scalar-relativistic r2SCAN run on pair of neutral Mn and Ni atoms in vacuum, lowest-lying state found, unrestricted orbitals finished: excess of α over β electrons at an interatomic distance of 0.25 Å = 3, excess of α over β electrons at an interatomic distance of 0.3 Å = 3, excess of α over β electrons at an interatomic distance of 0.35 Å = 3, excess of α over β electrons at an interatomic distance of 0.4 Å = 3, excess of α over β electrons at an interatomic distance of 0.45 Å = 1, excess of α over β electrons at an interatomic distance of 0.5 Å = 3
scalar-relativistic r2SCAN run on pair of neutral Kr and Te atoms in vacuum, lowest-lying state found, unrestricted orbitals finished: excess of α over β electrons at an interatomic distance of 3.5 Å = 2, excess of α over β electrons at an interatomic distance of 3.75 Å = 2
scalar-relativistic Hartree-Fock run on pair of neutral As and Sb atoms in vacuum, lowest-lying state found, unrestricted orbitals (remark: unlike r2SCAN's) finished: excess of α over β electrons at an interatomic distance of 0.3 Å = 2
scalar-relativistic ωB97M-V run on pair of neutral Sb and Lu atoms in vacuum, lowest-lying state found, unrestricted orbitals (remark: unlike r2SCAN's) finished: excess of α over β electrons at an interatomic distance of 1.3 Å = 0.00, excess of α over β electrons at an interatomic distance of 1.4 Å = 0.00
scalar-relativistic r2SCAN run on an isolated pair of neutral Sn and Re atoms, lowest electronic state found, spin-unrestricted finished: excess of α over β electrons at an interatomic distance of 1 Å = 1, excess of α over β electrons at an interatomic distance of 1.1 Å = 1, excess of α over β electrons at an interatomic distance of 1.2 Å = 1, excess of α over β electrons at an interatomic distance of 1.3 Å = 1, excess of α over β electrons at an interatomic distance of 1.4 Å = 1, excess of α over β electrons at an interatomic distance of 1.6 Å = 3
scalar-relativistic Hartree-Fock run on pair of neutral P and Ar atoms in vacuum, lowest-lying state found, unrestricted orbitals (remark: unlike r2SCAN's) finished: excess of α over β electrons at an interatomic distance of 0.7 Å = 3, excess of α over β electrons at an interatomic distance of 2.2 Å = 3
scalar-relativistic r2SCAN run on pair of neutral Y and La atoms in vacuum, lowest-lying state found, unrestricted orbitals finished: excess of α over β electrons at an interatomic distance of 0.8 Å = 2, excess of α over β electrons at an interatomic distance of 0.9 Å = 2, excess of α over β electrons at an interatomic distance of 1 Å = 2, excess of α over β electrons at an interatomic distance of 1.1 Å = 2, excess of α over β electrons at an interatomic distance of 1.2 Å = 2, excess of α over β electrons at an interatomic distance of 1.3 Å = 4
scalar-relativistic r2SCAN run on pair of neutral Ga and Ir atoms in vacuum, lowest-lying state found, unrestricted orbitals finished: excess of α over β electrons at an interatomic distance of 1.4 Å = 0.00, excess of α over β electrons at an interatomic distance of 1.6 Å = 2, excess of α over β electrons at an interatomic distance of 1.8 Å = 2, excess of α over β electrons at an interatomic distance of 2 Å = 2, excess of α over β electrons at an interatomic distance of 2.2 Å = 2